Simulation summary

Task: estimate the ωB97M-V//r2SCAN+rVV10 result for the ligand transfer F* + AlCl(CH3)2 → CH3* + AlFCl(CH3), which hands CH3 to the added Al atom (originally bonded to 5 F) on α-AlF$_3$(01$\bar{1}$2) plus one AlF$_3$ unit (1.92 nm² cell) (remark: not checked against measurements).
Answer: energy of the most strongly bound state found (relative to the separated reactants) -3.00 eV and reaction energy (from the most strongly bound state found to the separated products) 2.82 eV